{"formula": "NbCu2", "sg": "P6/mmm", "xc": "PET-OMAD-S (machine-learned potential)", "volume [Å^3/atom]": 13.4}
{"formula": "LaGa2Al4", "sg": "Cmmm", "xc": "r²SCAN", "volume [Å^3/atom]": 19.2}
{"formula": "Mn5Al", "sg": "Cmmm, No. 65", "xc": "MACE-MPA-0 (machine-learned potential)", "volume [Å^3/atom]": 11.4}
{"formula": "CaAu2GaAl", "sg": "P4/nmm, No. 129", "xc": "r²SCAN", "volume [Å^3/atom]": 20.2}
{"formula": "Pd2Bi", "sg": "P-62m, No. 189", "xc": "PET-MAD-S 1.6 (machine-learned potential)", "volume [Å^3/atom]": 18.8}
{"formula": "Hf3CoPt2Ge3", "sg": "Amm2, No. 38", "xc": "r²SCAN", "volume [Å^3/atom]": 16.1}
{"formula": "AgNbSeS2", "sg": "Cmc2_1, No. 36", "xc": "r²SCAN", "volume [Å^3/atom]": 19.3}
{"formula": "ZrPtSe2Te2", "sg": "Cm, No. 8", "xc": "rev-vdW-DF2", "volume [Å^3/atom]": 25.5}